IrNi3 (space group Cmmm, no. 65) / r2SCAN / free-carrier plasma energy without interband screening 6.24 eV / smallest principal Drude plasma energy ħω_p 5.59 eV / lowest bulk plasmon energy 16.42 eV / −ε′/ε″ (633 nm) 0.48 / percentage of solar radiation absorbed by an opaque slab 26 % / daylight transmittance of a 10 nm film 14 %